First-principles data

compound & space group & method & result \\
\hline
Hf5Ge3Si & P63/mcm, No. 193 & r2SCAN & formation energy ΔEcp relative to the most competing phases 42 meV/atom; electronic DOS g(EF) 0.38 per eV per atom \\
GaP, doped with 10^19.8 cm⁻³ Be, grown at 1000 °C with anion share 0.35 & - & VASP (PBEsol) & log₁₀ of the hole density in cm⁻³ 19.80; log10 of the solid solubility limit in atoms/cm³ 20.57; dopant chemical potential relative to saturation -0.387 eV \\